First-principles data

formula; space group; system; theory; remark; result
Al3Pt5; Pbam, #55; Tl substitutional on Al (Tl_{Al}) (next to 2 Al and 10 Pt), 1 in 12; HISS; -; density of states within about 0.4 eV of the Fermi energy 0.214 states/eV per atom
In4P2AsSb; Cm, #8; C substitutional on As (C_{As}) (site 2 of 2), 1 in 6; PBEsol; -; ΔE_sub 2.81 eV
ZnZrSc4 (110); P4/mmm, #123; 4.5 Å film; PBEsol; -; density of states within about 0.2 eV of the Fermi energy 1.478 states/eV per atom
In8P7As; Amm2, #38; -; HSE06; -; "theoretical widest gap in the density of states around EF 1.230 eV; theoretical HOMO-LUMO gap 1.230 eV"
Al7Cu2Y2La; C2/m, #12; neutral Al vacancy (V_{Al}) (7-fold site), 36-atom cell; r²SCAN; -; density of states within about 0.4 eV of the Fermi energy 0.420 states/eV per atom
Al2CuSr; R-3m, #166; -; PBEsol+SOC; -; density of states within about 0.4 eV of the Fermi energy 0.585 states/eV per atom
Bi2SnLa; P4/mmm, #123; neutral He interstitial defect (He_{i}), 32-atom cell, from the pure elements; AM05; doubtful: it includes the strain energy of another functional's geometry; ΔEf 1.39 eV
TaFePb2O6 (100); I4/m, #87; 11.2 Å film; HSE06; not the ground state; E_vac − E_VBM 6.43 eV
Ni4ScLa; F-43m, #216; -; HSEsol; -; density of states within about 0.4 eV of the Fermi energy 0.369 states/eV per atom
PdCoZr4; P4/mcc, #124; neutral Co antisite on the Pd site (Co_{Pd}), 24-atom cell; optPBE-vdW; -; density of states within about 0.4 eV of the Fermi energy 1.232 states/eV per atom
Cu4Rh3; I4/mmm, #139; -; PBEsol; -; "density of states within about 0.4 eV of the Fermi energy 0.996 states/eV per atom; Hill shear modulus 80.77 GPa; E_VRH 214.8 GPa; C11 313.4 GPa; C12 153.0 GPa; C13 186.8 GPa"
Pd2CaPAs (100); I4mm, #107; 8.4 Å film; WC; -; theoretical energy gap 0.00 eV
Rh2WMg (110); P4/mmm, #123; 4.0 Å film; PBEsol; -; surface energy per unit area 2.41 J m⁻²
AlInS2 (010); Ima2, #46; 9.0 Å film; HSE06; -; surface energy per unit area 0.22 J m⁻²
MoCu2O5; C2/m, #12; -; PBEsol; -; magnetization M 0.03 μB per atom
CuIrMg3 (010); Cmcm, #63; 16.4 Å film; r²SCAN+SOC; -; density of states within about 0.2 eV of the Fermi energy 0.358 states/eV per atom